Calculated properties

Q: What does r2SCAN+rVV10 give for PrOCl(001) with a Ni₃Ge(100) overlayer (remark: this method failed a lab check: work of separation)?
A: The W_sep is 0.95 J/m^2.

Task: estimate the HSE06 + spin-orbit coupling result for Hg0.0625Cd0.5Mg0.4375S0.125Se0.75Te0.125/In0.0625Ga0.9375As0.6875Sb0.3125 on GaAs0.375Sb0.625(110).
Answer: valence band step from the second layer to the first layer -1.262 eV, calculated band gap of the first layer 1.841 eV and calculated band gap of the second layer 0.392 eV

Q: What does r2SCAN with HSE06 band edges give for a largely disordered Tc₃Ba gate on amorphous Al₂O₃, with 7 O/nm² at the interface (remark: a learned potential made the glass; doubtful)?
A: The Φ_Bp is 5.117 eV.

Q: What does r2SCAN+rVV10 give for PbBi₂S₄(100) with an Ag₂BaSnSe₄(010) overlayer?
A: The W_sep is 0.33 J/m^2, the shortest nearest-neighbour distance across the interface is 2.52 Å and the interface dipole Δ is 0.15 eV.

Q: What does r2SCAN with hybrid band edges give for the amorphous Hf₀.₅Sc₀.₅O₁.₂₇N₀.₃₂/GaN heterojunction (remark: a learned potential made the glass)?
A: The hole injection barrier is 0.421 eV.

Task: estimate the r2SCAN+rVV10 result for CaTiO₃(001) covered by TiN(001) (remark: this method failed a lab check: a work of adhesion's change between two substrates).
Answer: W_sep 1.47 J/m^2, interfacial work of adhesion (bounded above by 2γ of the metal) 1.47 J/m^2 and equilibrium wetting angle θ_eq 100 degrees

Task: estimate the r2SCAN with hybrid band edges result for the amorphous Al₂Sr₂O₅/4H-SiC heterojunction (remark: a learned potential made the glass).
Answer: hole injection barrier 2.268 eV

Q: What does r2SCAN give for the TaC/6H-SiC(000-1) interface?
A: The interface energy E_int is 1.89 J/m^2.

Task: estimate the r2SCAN+rVV10 result for W(110) on HfSiO4(100) (zircon structure) (remark: this method failed a lab check: a work of adhesion's change between two substrates).
Answer: W_sep 1.52 J/m^2, interfacial work of adhesion (bounded above by 2γ of the metal) 1.52 J/m^2 and equilibrium wetting angle θ_eq 128 degrees

Q: What does r2SCAN with HSE06 band edges give for the α-FeSi₂/Si(111) interface, with segregated Cl (remark: this method failed its lab check)?
A: The Φ_Bn is 0.59 eV and the Φ_Bp is 0.53 eV.

Q: What does HSE06 give for B in place of Ge or Si at the interface of PtSi(110) on Si0.5Ge0.5(111) (1.25×10¹⁴ per cm²) (remark: an idealized interface; the same calculation in r2SCAN failed its lab check)?
A: The relative energy (Si site in bulk-like Si₀.₅Ge₀.₅ vs. main interface site) is 0.66 eV, the E(Ge site, Si₀.₅Ge₀.₅ atomic layer 3) − E(main interface site) is 0.44 eV, the ΔE vs. main interface site (Si site, PtSi atomic layer 1) is 0.00 eV and the relative energy (Si site in bulk-like PtSi vs. main interface site) is 1.02 eV.

Task: estimate the r2SCAN+rVV10 with HSE06 band edges result for PtAl(110)/GaSb(110) (remark: this method failed a lab check: a barrier's change between two metals on one substrate).
Answer: Φ_Bn 0.41 eV and Φ_Bp 0.21 eV